First-principles data

With HSE06 on r2SCAN+rVV10 geometries, we obtain for a free-standing ZrO₂ slab (parent phase: tetragonal P42/nmc, orientation: (001), cation layers: 6) (indexed on a 3.6 × 3.6 × 5.2 Å cell, with 1 HF taken up on each face per 26 Å² cell) (remark: not checked against measurements) a bulk energy difference ΔE, parent phase minus monoclinic (P21/c) phase of 95.3 meV per cation.

Calculations on a free-standing (010) slab of polar orthorhombic (Pca21) Hf₀.₅Zr₀.₅O₂ with 6 cation layers (polar axis c, Hf and Zr in alternate planes, with 2 × (O replaced by 2 F) on each face per 27 Å² cell) with PBEsol on r2SCAN+rVV10 geometries (remark: not checked against measurements) yield a bulk energy difference ΔE, parent phase minus monoclinic (P21/c) phase of 55.2 meV per cation.

Calculations on a free-standing (112) film of 8 cation layers cut from tetragonal (P42/nmc) HfO2 (indexed on a 3.6 × 3.6 × 5.2 Å cell, with 3 H2O taken up on each face per 36 Å² cell) with PBEsol on r2SCAN+rVV10 geometries (remark: not checked against measurements) yield a bulk energy difference ΔE, parent phase minus monoclinic (P21/c) phase of 134.8 meV per cation.